Crystal & Case & Functional & Remark & Total electron impact ionisation cross-section at 70 eV [Å²] & Total electron impact ionisation cross-section at 100 eV [Å²] & Total electron impact ionisation cross-section at 200 eV [Å²] & Total electron impact ionisation cross-section at 500 eV [Å²] & Total electron impact ionisation cross-section at 1000 eV [Å²] \\
\hline
gaseous Y(vinyl)Cl2 & name: dichloro(vinyl)yttrium & binary-encounter-Bethe (BEB) theory on Hartree-Fock orbitals with an ωB97M-V threshold & not checked against measurements; Hartree-Fock's electronic state may differ from DFT's & 15.0 & 14.4 & 11.2 & 6.49 & 3.91 \\
gaseous Hf(SiMe3)Cl3 & name: trichloro(trimethylsilyl)hafnium & binary-encounter-Bethe (BEB) theory on Hartree-Fock orbitals with an ωB97M-V threshold & not checked against measurements; Hartree-Fock's electronic state may differ from DFT's & 24.6 & 23.6 & 18.4 & 10.6 & 6.36 \\
gaseous AsH(CF3) & name: hydrido(trifluoromethyl)arsenic & binary-encounter-Bethe (BEB) theory on Hartree-Fock orbitals with an ωB97M-V threshold & not checked against measurements & 7.54 & 7.74 & 6.69 & 4.24 & 2.66 \\
gaseous WOBr3 & name: tribromooxotungsten & binary-encounter-Bethe (BEB) theory on Hartree-Fock orbitals with an ωB97M-V threshold & not checked against measurements; Hartree-Fock's electronic state may differ from DFT's & 16.0 & 15.4 & 12.0 & 6.96 & 4.20 \\